Relaxed structures from a DFT study of the gas-phase protolysis SiH2INH2 + NH3 → SiH2(NH2)2 + HI

They can include metastable forms and fragments. Learned potentials proposed many of the starting structures.

A free molecule (4 H, 1 I, 1 N and 1 Si atoms, singlet), relaxed in ωB97X-D3(BJ):
7
pbc="F F F"
N -0.665 0.764 0.507
H -1.131 1.421 -0.101
H -0.271 1.232 1.311
Si 0.126 -0.594 -0.157
H 0.505 -1.51 0.939
H -0.766 -1.227 -1.151
I 2.201 -0.086 -1.349

An intermediate (7 H, 1 I, 2 N and 1 Si atoms, singlet), relaxed in ωB97X-D3(BJ):
11
pbc="F F F"
N 0.881 -0.564 -1.263
H 0.144 -0.724 -1.936
H 1.749 -1.045 -1.433
Si 0.676 0.538 -0.014
H 0.191 1.904 -0.251
H 1.928 0.544 0.786
I -2.513 0.212 -1.322
N -0.559 -0.124 1.223
H -0.338 -1.067 1.537
H -1.457 -0.15 0.64
H -0.702 0.477 2.032
